Simulation summary

hexagonal Mg₃BN₃, -1.5% biaxial strain in the (0001) plane by DFT-PBEsol => strain energy per atom 4.135 meV atom⁻¹, direction-averaged in-plane stress σip (positive for tension) -3.547 GPa
monoclinic AlGaS₂Se [Cm], -2.4% uniaxial strain along [010] by DFT-r2SCAN => strain energy per atom 4.530 meV atom⁻¹, uniaxial stress σ (positive in tension) -2.594 GPa
monoclinic Cu₂GeS₃, +1.5% biaxial strain in the (001) plane by DFT-r2SCAN => strain energy per atom 4.235 meV atom⁻¹, direction-averaged in-plane stress σip (positive for tension) 2.426 GPa
Hg5Se2Te3 [R3m], +1.5% uniaxial strain along [1-100], other dimensions held by Stillinger-Weber (force field) => strain energy per atom 1.499 meV atom⁻¹, uniaxial stress σ (positive in tension) 1.012 GPa